Simulation summary

DFT (PBE) predicts that ordered Mg0.25Cd0.5Zn0.25O (P3m1, No. 156) (ε_biax = -1% in the (11-20) plane) has an a-axis lattice constant of 3.425 Å, a cell length c of 11.27 Å, a density of 5.428 g/cc, an average nearest-neighbor distance of 2.040 Å, a shortest center-to-vertex distance in the Mg coordination polyhedron of 1.958 Å and a longest center-to-vertex distance in the Mg coordination polyhedron of 2.063 Å.
DFT (PBEsol) predicts that MoSi2-type AlAu2 has an a-axis lattice constant of 3.323 Å, a cell length c of 8.764 Å, a density of 14.44 g/cc, an average nearest-neighbor distance of 2.722 Å, a shortest center-to-vertex distance in the Al coordination polyhedron of 2.722 Å and a longest center-to-vertex distance in the Al coordination polyhedron of 3.323 Å.